Calculations on Mn incorporated on the Sn site in melt-quenched amorphous O66.67Sn33.33 (averaged over sites) with HSE06 hybrid DFT (remark: this method failed its lab check; a learned potential made the glass; often metastable) yield a (2-/-) defect level above the top of the valence band of 3.26 eV and a (2-/-) defect level below the bottom of the conduction band of -0.97 eV. With r2SCAN meta-GGA, we obtain for La2PtAu3Ga4 (P-4m2) a principal component of the electric field gradient at the platinum site of 0.20 ×10²¹ V/m² and a quadrupole asymmetry parameter for platinum of 0.00. With r2SCAN meta-GGA, we obtain for Au2 Os2 Th5 (Cmce, #64) a principal component of the electric field gradient at the osmium site of 10.1 ×10²¹ V/m², a quadrupole asymmetry parameter for osmium of 0.54, an abs(CQ) for Os of 210 MHz, a highest Os NQR frequency of 110 MHz, a principal component of the electric field gradient at the gold site of -11.4 ×10²¹ V/m² and a quadrupole asymmetry parameter for gold of 0.99. With r2SCAN with HSE06 band edges, we obtain for Ga on Be's site in SrBe3O4 (P-62c) (site 4f at 1/3 2/3 0.57, in the growth that favours it most) an E_form (EF at midgap) of 0.80 eV. With r2SCAN meta-GGA, we obtain for Bi5Ir2O12 (C2/m) a magnitude of the Ir spin magnetic moment with spin-orbit coupling of 0.13 μ_B. Calculations on Ir-193 Mossbauer data on Ge1 Ir2 Li6 (R-3m, #166) with r2SCAN meta-GGA yield a QS(Ir) of -2.84 mm/s, a principal component of the electric field gradient at the iridium site of -18.4 ×10²¹ V/m² and a quadrupole asymmetry parameter for iridium of 0.00. Calculations on ThN(111) on a Co2Al9(101) substrate with r2SCAN+rVV10 (remark: the work of separation and contact potential missed their lab checks) yield a work function difference (ThN minus Co2Al9) of -0.58 eV. Calculations on Mn on Mg's site in MgZn2Te3 (Cc) (in the growth that favours it most) with r2SCAN+rVV10 with HSE06 band edges yield an E_form at the VBM (q = 0) of 0.05 eV. Calculations on Co1 Fe1 Mg1 O4 (P4_122, #91) with r2SCAN+U yield a principal component of the electric field gradient at the magnesium site of 0.048 ×10²¹ V/m², a quadrupole asymmetry parameter for magnesium of 0.33, an abs(CQ) for Mg of 0.231 MHz, a highest Mg NQR frequency of 0.068 MHz, a principal component of the electric field gradient at the cobalt site of 0.41 ×10²¹ V/m² and a quadrupole asymmetry parameter for cobalt of 0.71. Calculations on Co1 Ni2 Zr8 (I4/mmm, #139) with r2SCAN + spin-orbit coupling yield an orbital moment of Co with magnetisation in the [0 1 0.04] direction of 0.048 μ_B, an orbital moment of Ni with magnetisation in the [0 1 0.04] direction of 0.023 μ_B, a mL(Co) with spins along the a direction of 0.047 μ_B and a mL(Ni) with spins along the a direction of 0.023 μ_B. With r2SCAN meta-GGA, we obtain for Nb1 Pt5 Ti4 (P4/mmm, #123) a maximum spin wave speed c_max of 8.5 km/s. Calculations on interstitial vanadium in tetragonal scheelite BiVO4 (under the most favorable growth conditions for the defect) with r2SCAN with HSE06 band edges yield an E_form (EF at midgap) of 0.05 eV. With r2SCAN meta-GGA, we obtain for Ca8Pt3Au2 (Cmmm) a principal component of the electric field gradient at the gold site of -6.80 ×10²¹ V/m², a quadrupole asymmetry parameter for gold of 0.03, an abs(CQ) for Au of 90.0 MHz and a highest Au NQR frequency of 45.0 MHz. With HSE06 hybrid DFT, we obtain for Mo4 O11 (Cc, #9) a largest magnitude of the magnetisation integrated over one Mo-centred atomic sphere of 1.18 μ_B and a largest magnitude of the magnetisation integrated over one O-centred atomic sphere of 0.10 μ_B. With r2SCAN shifted to the HSE06 gap, we obtain for Ga1 Ir1 Li4 O6 (C2, #5) a RI at 589 nm of 1.07. Calculations on a neutral Ti vacancy in Ti3Pd5 (P4/mmm) (site 2h at 0.5 0.5 0.36, Ti-rich) with r2SCAN meta-GGA (remark: ends as Pd on Ti's site beside a vacancy of Pd) yield a formation energy E_f of 1.75 eV.